{"formula": "ZnP2", "sg": "Pna2_1", "case": "Sn at the P position (site 1 of 2), 1 in every 16 substituted", "xc": "DFT (LDA)", "remark": "doubtful", "net spin magnetisation per cell [μB]": 0.000, "highest spin magnetic moment among all atomic sites [μB]": 0.000}
{"formula": "Co8In", "sg": "I4/mmm", "case": "(0 0 1) facet, 3.6-Å-thick slab", "xc": "DFT-PBEsol", "net magnetic moment μ [μ_B/atom]": 1.5}
{"formula": "Y3Ru2Zn", "sg": "P4/mmm", "case": "(1 1 0) facet, 9.6-Å-thick slab", "xc": "HISS", "vacuum work function [eV]": 3.6}
{"formula": "TaCo2", "sg": "Fd-3m", "case": "W at the Ta position, 1 in every 8 substituted", "xc": "DFT-HSE06", "remark": "doubtful", "net spin magnetisation per cell [μB]": 30.87}